rhombohedral BaTiO3, Ti-site Pd (PdTi) | DD-RSH-CAM (remark: this charge state isn't settled) | shortest Pd–O separation, defect charge -3: 2.22 Å | distance of the Pd atom from the lattice site, charge -3: 0.12 Å
YAG (Y3Al5O12) (Ia-3d), Pd on Al's site, on the 16a site with 6 O neighbours at a mean 1.92 Å | DD-RSH-CAM | shortest Pd–O separation, defect charge -2: 2.24 Å | distance of the Pd atom from the lattice site, charge -2: 0.00 Å | shortest Pd–O separation, defect charge -3: 2.05 Å | distance of the Pd atom from the lattice site, charge -3: 1.06 Å